First-principles data

Interstitial F in wurtzite GaN in P63mc (charge 0, spin 1/2, about Cs symmetry, nucleus: Ga with 4 N at 1.95 Å, 1.95 Å from the atom with the most spin, mean of 2 alike) was studied in HSE06 (remark: this charge is never the stable one; the isotropic part lacks core polarization), where its smallest-magnitude principal value of the ⁶⁹Ga hyperfine tensor equals -68.3 MHz, its intermediate-magnitude principal value of the ⁶⁹Ga hyperfine tensor equals -69.8 MHz and its ⁶⁹Ga A-tensor eigenvalue of largest magnitude equals -74.3 MHz.